DFT results

When the (0001) face of hexagonal gadolinia (space group P-3m1) (t_film = 11.7 Å) is calculated with rigid-ion Morse (force field), the specific surface energy is 0.55 J m-2. We ran HSEsol on the (11-20) face of InGaSb2 (space group P3m1) (t_film = 9.1 Å) and found that its calculated smallest valence-to-conduction band gap at the same k-point is 1.507 eV. When bulk Ga0.5In0.5Sb (alloy, F-43m) is measured, the band gap is 0.43 eV. We ran PBE on L12 NiPt3 (space group Pm-3m) (remark: not the ground state) and found that its magnetic moment is 0.25 μ_B/atom. When the (001) face of scheelite-type zirconium germanate (t_film = 7.9 Å) is calculated with PBEsol, the valence band maximum below the vacuum level is 7.56 eV. We ran PET-OMat-S (machine-learned potential) on the (11-20) surface of Cd3S2Se (space group P3m1) (4.3 Å film) and found that its specific surface energy is 0.25 J m-2. We ran HSE06 on the (110) face of orthorhombic tridymite (silicon dioxide) (space group C2221) (t_film = 4.4 Å) and found that its CBM depth below vacuum is 2.40 eV. Experimentally, SiO2 (amorphous) has an electron affinity of 0.9 eV (300 K, approximate). We ran PET-OMAD-S+D3(BJ) (machine-learned potential) on Cd2ZnCl6 (space group C2/m) and found that its bulk elastic modulus is 26 GPa. We ran MACE-MPA-0 (machine-learned potential) on the neutral Al self-interstitial (Al_i) in In2AlSb3 (space group P3m1) (24-atom cell, μi = μi(pure element)) and found that its E_form is 1.35 eV.